r2SCAN + T-matrix and Boltzmann transport gives Li_Hf in baddeleyite-type hafnia (direction-averaged, defect charge -3, carrier-phonon scattering not included) (remark: this method missed its lab check on dopants that give free carriers; the defect's scattering is probably a little low; the host's anharmonic force constants fit less well than usual; rough, as an atom is too loosely held to be harmonic) a defect concentration giving Δκ_L/κ_L,0 = −10% at room temperature of 2.4e+19 cm⁻³ and a defect concentration giving Δκ_L/κ_L,0 = −50% at room temperature of 3.3e+20 cm⁻³.